Simulation summary

Calculations on Na4SnSe4 (P-421c) with r2SCAN+rVV10 yield a bulk modulus of 25 GPa. Calculations on trigonal CuYGeH (P-3m1) with r2SCAN yield a density of 6.37 g/cm³, a cohesive energy of 4.17 eV/atom and a states at Fermi level of 0.28 per eV per atom. Calculations on Tl3MnBr5 (C2/c) with r2SCAN+rVV10 yield a formation energy of -1.01 eV/atom. With r2SCAN+rVV10, we obtain for AgMnO4 (I-42m) a magnetic moment of 0.00 μB/atom. With r2SCAN+D4, we obtain for monoclinic I2O5 (C2/c) a calculated band gap of 3.03 eV. Calculations on monoclinic CrTlKCl4 (P21) with r2SCAN+rVV10 yield a density of 3.82 g/cm³ and a cohesive energy of 3.38 eV/atom. With r2SCAN, we obtain for cubic Be3Cr (Pm-3m) a volume of 8.7 Å³/atom. With PBE, we obtain for cubic IrSc3C (Pm-3m) a density of 6.55 g/cm³, an energy above competing phases of 160 meV/atom, a cohesive energy of 6.04 eV/atom and a states at Fermi level of 0.44 per eV per atom. With HSE06, we obtain for monoclinic Ga2Ca3N4 (C2/c) a magnetic moment of 0.00 μB/atom. Calculations on monoclinic NbOI2 (C2) with PBE yield a density of 4.75 g/cm³, an energy above competing phases of -40 meV/atom and a cohesive energy of 4.49 eV/atom. Calculations on CsLiHg2S3 (Pmm2) with G0W0 from r2SCAN (with r2SCAN's spin-orbit coupling added) yield a calculated least direct gap by G0W0 with spin-orbit coupling of 2.12 eV and a calculated excess of the least direct gap over the band gap by G0W0 with spin-orbit coupling of 0.05 eV. With r2SCAN, we obtain for Sr2HfTiO6 (Pc) a volume of 12.8 Å³/atom. Calculations on tetragonal Zr2RbN3 (I4/mmm) with PBE yield a magnetic moment of 0.00 μB/atom. Experiment gives MnCl2 (CdCl2 type, R-3m) a formation enthalpy of -1.665 eV/atom (298 K). With r2SCAN+U+rVV10, we obtain for tetragonal MnCl2 (I-42d) a formation energy of -1.54 eV/atom. With r2SCAN, we obtain for hexagonal Rh2NaH6 (P-6m2) (remark: the magnetic order is undecided) a largest atomic moment of 0.18 μB, a magnetisation of 0.05 T, a size of the spin polarisation at Fermi level of 50 % and a lead of parallel spins over the best other order of 1 meV per magnetic atom. With r2SCAN+U, we obtain for trigonal TaMnBiO6 (P312) a calculated band gap of 1.43 eV. Experiment gives Cu2SiS3 (Cc) a density of 3.63 g/cm³ (low-temperature). Calculations on monoclinic Cu2SiS3 (Cc) with r2SCAN yield a density of 3.99 g/cm³, an energy above competing phases of 6 meV/atom and a cohesive energy of 4.10 eV/atom. Calculations on TiIrP (Pnma) (no spin) with r2SCAN yield a volume of 13.8 Å³/atom. Calculations on tetragonal RhEuAsH (P4/nmm) with r2SCAN yield a largest atomic moment of 6.54 μB, a magnetisation of 0.00 T, a size of the spin polarisation at Fermi level of 0.0 % and a lead of parallel spins over the best other order of -18 meV per magnetic atom. With r2SCAN+rVV10, we obtain for Be11CP6 (P1) a density of 2.29 g/cm³, an energy above competing phases of 65 meV/atom and a cohesive energy of 4.25 eV/atom. Calculations on monoclinic TcVLaSrO6 (P21) with r2SCAN yield a largest atomic moment of 1.46 μB, a magnetisation of 0.10 T and a lead of parallel spins over the best other order of -208.9 meV per magnetic atom. Calculations on orthorhombic ZnLi2F4 (Cmmm) (spin-restricted) with r2SCAN+U yield a formation energy of -2.87 eV/atom. With r2SCAN, we obtain for orthorhombic IrNb (Pmma) a formation energy of -0.58 eV/atom. With r2SCAN, we obtain for orthorhombic RhUB4 (Pbam) a calculated band gap of 0.00 eV.